According to GGA-PBEsol, InMnI3 (C2/m, No. 12) (remark: not the ground state; doubtful) has a conduction-band effective mass of 2.53 m₀.

According to LDA, Ga2AlPAs2 (Imm2, No. 44) has a conduction-band effective mass of 0.08 m₀.

At the r²SCAN level, CaIn2O4 (Cmcm, No. 63) shows a conduction-band effective mass of 0.26 m₀.

At the MGGAC level, Ga2AlAsTe2S (Cm, No. 8) (remark: doubtful) shows a conduction-band effective mass of 0.32 m₀.

At the r²SCAN+rVV10 level, TlNiGaF6 (P312) shows a conduction-band effective mass of 3.91 m₀.

At the HSE06 level, Sc3AlAs4S16 (I-4, No. 82) shows a conduction-band effective mass of 0.77 m₀.

At the SCAN level, ordered Hf0.5ZrTi0.5SO3 (C2, No. 5) (remark: doubtful) shows a conduction-band effective mass of 5.42 m₀.

At the rSCAN level, Al2SiGeO6 (P31m) shows a conduction-band effective mass of 0.47 m₀.

At the r²SCAN level, RbCdSbBr2Cl4 (C2, No. 5) (remark: doubtful) shows a conduction-band effective mass of 1.31 m₀.

At the LDA level, a two-dimensional structure of PbGe2Br6 (C2/m, No. 12) (number of layers: 1) shows a conduction-band effective mass of 0.29 m₀.

According to PBEsol+D3, LaH2I (P-3m1, No. 164) has a conduction-band effective mass of 0.79 m₀.

According to MS1, CsLuTe2 (P6_3/mmc, No. 194) has a conduction-band effective mass of 0.44 m₀.

At the r²SCAN-L level, InSbS4 (P2/m, No. 10) shows a conduction-band effective mass of 0.57 m₀.

At the LDA level, NaPbIrH6 (F-43m, No. 216) shows a conduction-band effective mass of 0.48 m₀.

According to r²SCAN, CaMgO4 (P2_1/c, No. 14) (remark: doubtful) has a conduction-band effective mass of 1.96 m₀.

According to N12-SX, ordered Mg0.8Zn0.2Se (R3m, No. 160) has a conduction-band effective mass of 0.20 m₀.

At the r²SCAN level, TaAsO5 (P4/n, No. 85) shows a conduction-band effective mass of 0.66 m₀.

According to r²SCAN, ordered Sn0.5Ge0.5Se2 (P1, No. 1) has a conduction-band effective mass of 1.07 m₀.

At the vdW-DF-cx level, α-cristobalite GeO2 (P4_12_12, No. 92) shows a conduction-band effective mass of 0.54 m₀.

At the r²SCAN+D3(BJ) level, In2Sb4Te9 (Cm, No. 8) (remark: doubtful: the gap is so narrow that the bands may be inverted) shows a conduction-band effective mass of 0.20 m₀.

According to vdW-DF2, Ga2Al2B2AsP5 (C2) (remark: doubtful) has a conduction-band effective mass of 0.38 m₀.

According to r²SCAN+D3(BJ), ordered HfS1.5Se0.5 (Pm, No. 6) has a conduction-band effective mass of 0.57 m₀.

At the r²SCAN+D3(BJ)+SOC level, a two-dimensional structure of Bi5SbS3Te6 (Cm, No. 8) (number of layers: 1) shows a conduction-band effective mass of 0.36 m₀.

At the HSE06 level, Cs3VO2S2 (Imm2, No. 44) shows a conduction-band effective mass of 1.63 m₀.

According to GGA-PBEsol, ordered Cd0.25Hg0.25Zn0.5Te0.75Se0.25 (Pm, No. 6) (remark: doubtful: the gap is so narrow that the bands may be inverted) has a conduction-band effective mass of 0.04 m₀.

At the r²SCAN+D3(BJ) level, a two-dimensional structure of SbTeCl (P3m1, No. 156) (number of layers: 1) shows a conduction-band effective mass of 0.15 m₀.

According to LDA, Lu2S2Te (Immm, No. 71) has a conduction-band effective mass of 0.32 m₀.

At the TM level, Tl4ZrSe4 (C2/m, No. 12) (remark: doubtful) shows a conduction-band effective mass of 0.59 m₀.

At the HSE06 level, CoPSe (P2_1/c, No. 14) shows a conduction-band effective mass of 0.65 m₀.

According to rVV10, a two-dimensional structure of H3CdSI3 (P1, No. 1) (4-layer slab) has a conduction-band effective mass of 0.39 m₀.

At the MS0 level, a two-dimensional structure of WMo2Se3Te3 (Cm, No. 8) (number of layers: 1) shows a conduction-band effective mass of 0.47 m₀.

According to LDA, BeS (P-3m1, No. 164) has a conduction-band effective mass of 0.51 m₀.